Computed values

ωB97M-V//ωB97X-D3(BJ) gives gaseous Nb(iPr)Cl4 (name: tetrachloro(isopropyl)niobium) a proportion of Nb 4d character in the extra electron's orbital in the optimised anion structure of 72 %, a proportion of Cl 3p character in the extra electron's orbital in the optimised anion structure of 20 %, a residual weight of the relaxed anion's extra-electron orbital after projecting out the occupied free-atom shells of 5 % and a root-mean-square orbital radius r_rms of the excess electron (relaxed anion) of 1.6 Å. DFT (r2SCAN) gives GaP:S (F-43m, [S] = 1.5×10²¹ cm⁻³, 6.25% of the P sublattice) (periodically repeated neutral dopants, lattice constants fixed at the undoped r2SCAN values) (remark: not checked against measurements; rough, as the carriers share unlike valleys) an average linear lattice strain if the cell were allowed to relax of 0.035 %, a lattice strain Δa/a0 normalised by the number of dopant atoms per unit volume of 0.23 Å^3 and a calculated lattice-strain component of ΔEg upon doping of 0.002 eV. DFT (r2SCAN) gives the (311) facet of cerium dioxide in Fm-3m (fluorite structure, 16.4 Å thick slab, relaxed (1×1) surface cell, cleaved between atomic planes 0.82 Å apart, O-terminated on both sides) (remark: the clean faces are a reconstruction, which may need heat to form; may be a surface state) an ionisation potential (vacuum level minus highest occupied level) of 6.97 eV. ωB97M-V//ωB97X-D3(BJ) gives gas-phase silyl group transfer between NiCl2 and Si2Cl6 producing Ni(SiCl3)Cl and SiCl4 (remark: not checked against measurements; spin-contaminated) a ΔH‡ (298 K, singlet path, vs. separated reactants) of 89.5 kJ mol⁻¹. r2SCAN+rVV10 gives the band of the bend of SiH bonded to Ge and two Si (4 modes per cell) at the reacting site after the step Si2H6(g) → Si2H5* + H* (at two bonded surface atoms (bare Si and bare Ge)) on otherwise H-passivated (110) surface of Si (cell area 1.3 nm²) (remark: not checked against measurements; the product may have lower forms) an infrared intensity per cell for polarization perpendicular to the surface of 3.7 km/mol. rev-vdW-DF2 gives bond cleavage in N2O* to yield N2* and O* on Ir(111) with an acetylacetonate adlayer of 3.1 ligands nm⁻² (1.61 nm² cell, acac: acetylacetonate) (remark: this method missed its lab check on clean surfaces' barriers; the layer rearranges into a lower form than its reference; the layer has a lower arrangement that the search missed; the search may have missed a lower arrangement of the layer) an activation barrier for the back reaction starting from separately adsorbed products of 1.51 eV. HSE06-D3(BJ)//r2SCAN+rVV10 with a CCSD(T) cluster correction predicts that the etch step (*C)3Si• + Cl2(g) → (*C)3SiCl + Cl(g) (the dangling bond taking Cl from Cl2) on H/4H-SiC(0001) at a coverage of one H on every surface Si site (0.98 nm² surface cell) (remark: not checked against measurements; its electronic state is in doubt; on the hexagonally stacked one of this polytype's two terraces) has an E_des of the gaseous product of 0.07 eV. HSE06 (partly with r2SCAN force constants) + T-matrix and Boltzmann transport gives a substitutional niobium dopant (Nb_Ge) in germanium (neutral charge state, 1 unpaired electron, off-site Nb, resembling a vacancy–interstitial pair, defect concentration 1 × 10²⁰ cm⁻³) (remark: the same calculation in r2SCAN missed its lab check; leaves out scattering by the defect's spin or reorientation; rough, as its electronic state depends on the k-points) a phonon thermal conductivity degradation (T = 300 K) of 54 % and an additional thermal resistivity at room temperature of 18 m K/kW. RPBE//rev-vdW-DF2 predicts that the elementary step Si3H8* → SiH3SiHSiH3* + H* on the Si termination of NbSi2(10-12) at 16.3 nm⁻² F precoverage (surface cell area 1.53 nm²) (remark: the surface itself rearranges; the layer rearranges into a lower form than its reference; it may split as it lands; the layer has a lower arrangement that the search missed; counts from the reactant's rearranged layer; may include a further rebuilding of the surface; the reactant is unbound in this method, so this means little) has an activation energy (Ea) relative to the adsorbed reactant state of 1.36 eV. r2SCAN ΔSCF on r2SCAN+rVV10 geometries predicts that a C atom (bonded to 3 H, and to Ti of the surface) of intact adsorbed CH3 on pristine TiN(100) (surface coverage 0.86 nm⁻²) (remark: not checked against measurements; the hole is probably overscreened in this small cell) has a shift in C 1s core ionisation energy (binding energy plus adsorbate-free surface work function) relative to carbon attached to 4 H in CH4 gas of -4.96 eV and a final-state (FS) term of the C 1s CLS (ref. C bound to 4 H in CH4 gas, adsorbate-free surface WF added) of -3.37 eV. HISS gives a substitutional iridium impurity at the tin site (Ir_Sn) in rutile stannic oxide in P42/mnm (net magnetization 1 μB (q = +2), 2 μB (q = +1)) a generalized coordinate change ΔQ, charge states +2/+1 of 1.64 amu^½ Å and a maximum atomic displacement between charge states +2 and +1 of 0.09 Å. optB86b-vdW predicts that a bilayer of α-In2Se3-type Al2Se3 (fourfold side down) on α-In2Se3-type Al2Se3 (fourfold side up) in AcBbA BaAcB stacking (sites lettered from the bottom, anions in capitals) (remark: not checked against measurements) has an in-plane rigid-layer mode frequency of 12.5 1/cm and a LB mode frequency (rigid-layer approximation) of 26.3 1/cm. hybrid DFT (HSE06) gives a substitutional phosphorus impurity at the aluminum site (P_Al) in aluminum nitride (total magnetization (μB): 1 for q = +1, 0 for q = 0, metastable minimum for q = +1) (remark: one charge is never the lowest (negative U); such values missed their lab check) a 0 K emission peak width (FWHM) for capture of a VBM hole by the 0 charge state of 0.58 eV. RPBE//rev-vdW-DF2 predicts that the CH2NH–H bond-breaking step CH2NH2* → CH2NH* + H* on Al-terminated D023-ZrAl3(110) has an activation energy (Ea) relative to the adsorbed reactant state of 1.62 eV. HSE06 ΔSCF on r2SCAN geometries gives an O atom (neighbours Ga at 1.82 Å (which has 4 O), Ga at 1.90 Å (3 O), Zn at 1.96 Å (4 O); 3.5 Å from the defect) at an O vacancy (charge 0; the missing O was bonded to 3 Ga; nearest metals Ga at 1.5 Å, Ga at 1.9 Å, Ga at 2.1 Å, Zn at 3.2 Å and Zn at 3.6 Å) in amorphous Ga-Zn mixed oxide with a molar Ga-to-Zn ratio of 1:1 (remark: not checked against measurements; a learned potential made the glass; includes a lasting rearrangement of the glass) a XPS chemical shift ΔEb of the O 1s level relative to its mean in the defect-free film of -0.24 eV. HSE06 on r2SCAN geometries gives an In atom (bonded to 6 O; to 7 O without the defect; 3.52 Å from the defect) at interstitial H (charge -1; as H on metal; nearest metals Zn at 1.7 Å, Zn at 1.7 Å, In at 3.2 Å, In at 3.2 Å and Zn at 3.5 Å) in amorphous In-Ga-Zn oxide (In:Ga:Zn = 2:1:2) (remark: such values missed their lab check, which had only other elements; a learned potential made the glass; usually not the lowest form at this charge) an indium-115 quadrupolar coupling C_Q of -204 MHz.